KMoF4 (P21, No. 4) by r2SCAN meta-GGA => ΔHf -2.76 eV per atom
CsBaBr3 (P21/m, No. 11) by HSEsol => ΔHf -2.21 eV per atom
Li2InIO6 (R3, No. 146) by DFT (PBE) => ΔHf -1.17 eV per atom
Gd2MnCl (P63/mmc, No. 194) by DFT (PBE) => ΔHf -0.70 eV per atom
YRh2Ge2 (I4/mmm) by r2SCAN meta-GGA => ΔHf -0.96 eV per atom
KTl2Au3Te3 (R-3c, No. 167) by r2SCAN meta-GGA => ΔHf -0.41 eV per atom
Li2Cu3Mn5Te10 (P2, No. 3) by r²SCAN+rVV10 => ΔHf -0.38 eV per atom
NdCuS2 (P21/c, No. 14) by DFT (PBE) => ΔHf -1.38 eV per atom
LiRuAl2 (Fm-3m, No. 225) by DFT (PBE) => ΔHf -0.48 eV per atom
ScGeSe3 (R-3, No. 148) by r²SCAN+rVV10 => ΔHf -1.11 eV per atom
CoMn2F6 (C2/c) by r²SCAN+U => ΔHf -2.73 eV per atom
KCu4As2 (R-3m, No. 166) by r2SCAN meta-GGA => ΔHf -0.23 eV per atom